| formula | case | theory | remark | maximum Gibbs energy rise from the reactants or any minimum to a later transition state at 25 °C [kJ/mol] | per-bond log10 TST rate (rate in s⁻¹) for 1 M etchant at T = 25 °C |
|---|---|---|---|---|---|
| Zr–N bond cleavage in Zr(OH)3-NH2 (a cluster model of an oxidized zirconium nitride surface) by HF in aqueous solution | pathway with the entering group first bound to the metal, at 1 M etchant with 3 more explicit waters | ωB97M-V/SMD//B3LYP-D4 | this method missed its lab check; the metal has fewer neighbors than in many solids, so may react far more easily than its film; the metal may hold too few waters; ωB97M-V's barriers on metals are below measured ones | 49.7 | 4.1 |